Calculated properties

With DFT (r2SCAN), we obtain for the (10-11) surface of trigonal calcium zinc phosphide (CaZn2P2) (space group P-3m1, No. 164) (top layer Zn, then P) a surface energy per unit area of 0.6 J m⁻².

With r²SCAN+rVV10 with HSE06 band edges, we obtain for interstitial H in K3Na2SnP3 (space group Cmce) (in the growth that favours it most) (remark: further charges may be stable) a formation energy at the VBM for charge state +1 of -0.06 eV and a formation energy at the VBM for charge state -1 of 3.08 eV.

Calculations on a dysprosium self-interstitial in bixbyite dysprosia with hybrid DFT (HSE06) yield a zero-phonon transition energy for hole capture by the q = +2 defect of 3.98 eV, a Franck–Condon relaxation energy on hole trapping by the +2 charge state of 0.88 eV, an avg. phonon energy (h⁺ capture at q = +2) of 50 meV, a lower bound on the electron–phonon coupling strength (Huang–Rhys S) for hole capture at defect charge +2 of 17.6, a classical barrier for nonradiative hole capture in charge state +2 of 2.73 eV and a luminescence peak if a centre of charge +2 captures a hole radiatively of 3.10 eV.

With DFT (r2SCAN), we obtain for the (010) surface of SrV2O6 (space group Pnma) (ending in SrV2O6 over SrV2O6) a calculated surface electronic gap of 2.70 eV.

Calculations on a nitrogen-on-oxygen substitution in monoclinic potassium tetrathionate (space group Cc, No. 9) (Wyckoff position 4a at (0.12, 0.06, 0.44), chemical potentials most favourable to the defect) with r²SCAN with HSE06 band edges yield a formation energy with the Fermi level at midgap of 3.52 eV.

Calculations on the (010) surface of YB3O6 (space group Ibam) (ending in B over O, from the bulk band edges) with DFT (r2SCAN) yield a valence band maximum below the vacuum level of 7.7 eV.

With hybrid DFT (HSE06), we obtain for the (103) surface of Ba4Bi2O (space group I4/mmm) (ending in half a plane of Ba over Bi, from the bulk band edges) an EA of 1.0 eV.

Calculations on a carbon–arsenic defect pair (C_{Si}–As_{Si}) in α-quartz silica with hybrid DFT (HSE06) yield an Eb (positive if bound) for As_{Si}⁺¹ + C_{Si}⁰ ⇌ (As_{Si}-C_{Si})⁺¹ of 0.40 eV.

Calculations on a tungsten-on-tantalum substitution in wolframite-type scandium tantalate (space group P2/c, No. 13) with DD-RSH-CAM yield a (0/+1) charge transition level above the VBM of 4.44 eV, a (0/+1) charge transition level below the CBM of 2.64 eV, a (-3/-2) charge transition level above the VBM of 6.16 eV and a (-3/-2) charge transition level below the CBM of 0.92 eV.

Calculations on a silicon-on-nitrogen substitution in hexagonal magnesium cyanamide (space group P6_3/mmc, No. 194) with r²SCAN with HSE06 band edges (remark: further charges may be stable) yield an emission linewidth at 300 K for electron capture by the 0 charge state of 0.65 eV.

Calculations on a (001)-oriented double perovskite InO6OsSr2 surface (top layer 2 O, then InOs, from the bulk band edges) with DFT (r2SCAN) yield an EA of 3.4 eV.

Calculations on the (001) surface of orthorhombic gallium tin selenide (Ga2SnSe4) (space group Cccm, No. 66) (top layer half a layer of Sn, then Se) with r²SCAN+rVV10 yield a surface energy per unit area of 0.3 J m⁻².